First-principles data

crystal  case  functional  result
[CeF3(OH)]- in aqueous media  tetrahedral, doublet  B3LYP-D4/C-PCM with no outer waters  shortest bonded Ce–F distance 2.235 Å; max. Ce-F bond distance 2.255 Å; d(Ce–OH) 2.295 Å
aqueous [CeF7]³⁻  capped octahedral, singlet  B3LYP-D4/C-PCM with no outer waters  shortest bonded Ce–F distance 2.230 Å; max. Ce-F bond distance 2.257 Å